{"compound": "GdPtAs", "space_group": "P63/mmc", "method": "r2SCAN", "sizes of spin moments (with spin-orbit coupling, Gd) [μB]": 7.02, "net spin moment (with spin-orbit coupling) [μB per formula unit]": 7.05}
{"compound": "PaSeBr", "space_group": "Pmmn", "method": "r2SCAN+rVV10", "sizes of spin moments (with spin-orbit coupling, Pa) [μB]": 0.94}
{"compound": "CrS4Ta", "space_group": "No. 10", "method": "r2SCAN+rVV10", "sizes of spin moments (with spin-orbit coupling, Cr) [μB]": 2.63}
{"compound": "HfS4V", "space_group": "No. 12", "method": "r2SCAN+rVV10", "sizes of spin moments (with spin-orbit coupling, V) [μB]": 1.15, "net spin moment (with spin-orbit coupling) [μB per formula unit]": 1.01}
{"compound": "Cl9Fe2Tl3", "space_group": "No. 164", "method": "r2SCAN+U+rVV10", "sizes of spin moments (with spin-orbit coupling, Fe) [μB]": 3.96}
{"compound": "Mn2Te2Y5", "space_group": "No. 63", "method": "r2SCAN+rVV10", "sizes of spin moments (with spin-orbit coupling, Mn) [μB]": 3.51}
{"compound": "I2OPa", "space_group": "No. 160", "method": "r2SCAN+rVV10", "sizes of spin moments (with spin-orbit coupling, Pa) [μB]": 0.59, "net spin moment (with spin-orbit coupling) [μB per formula unit]": 0.95}
{"compound": "Ba2IrRh", "space_group": "No. 160", "method": "r2SCAN+rVV10", "sizes of spin moments (with spin-orbit coupling, Rh) [μB]": 0.52, "sizes of spin moments (with spin-orbit coupling, Ir) [μB]": 0.46, "net spin moment (with spin-orbit coupling) [μB per formula unit]": 1.53}
{"compound": "ClO2U", "space_group": "No. 63", "method": "r2SCAN+rVV10", "sizes of spin moments (with spin-orbit coupling, U) [μB]": 0.79}
{"compound": "MnPtCl6", "space_group": "C2", "method": "r2SCAN+U+rVV10", "sizes of spin moments (with spin-orbit coupling, Mn) [μB]": 4.47, "net spin moment (with spin-orbit coupling) [μB per formula unit]": 5.00}